[DFT-r2SCAN] CaCo2B2 (calcium cobalt boride) (#70): average Bader charge of Ca = 1.41 e, average Bader charge of Co = -0.24 e, average Bader charge of B = -0.46 e
[DFT-r2SCAN] SrPdAs2 (strontium palladium arsenide) (#63) (remark: metallic, and in good metals electrons carry most of the heat): ratio of bulk to shear moduli (K/G) = 2.87, longitudinal wave velocity = 4.17 km/s, transverse wave speed c_T = 2.03 km/s, average elastic wave velocity v_m = 2.28 km/s, Θ_D = 242 K, κ_ph,min = 0.58 W m-1 K-1
[r2SCAN+rVV10] Tl4La3InS8 (thallium lanthanum indium sulfide) (#166): per-atom electron population of the occupied Tl(6s) states = 1.9, band center ε_6s − E_VBM of occupied Tl states = -4.35 eV, per-atom electron population of the occupied Tl(6p) states = 0.9, per-atom electron population of the occupied La(5d) states = 1.7, per-atom electron population of the occupied La(4f) states = 0.2, band center ε_4f − E_VBM of occupied La states = -1.64 eV
[DFT-r2SCAN] ZrCuZn11 intermetallic (#12): plasma frequency = 4.91 eV, square root of the mean-square Fermi velocity = 8.52 ×10⁵ m/s, electrical resistivity times electron MFP = 18.6 ×10⁻¹⁶ Ω m², ω_p,min = 4.07 eV, maximum plasma energy ħω_p = 6.22 eV, product of bulk resistivity and mean free path (ρ_0λ) along the optimal axis = 11.5 ×10⁻¹⁶ Ω m²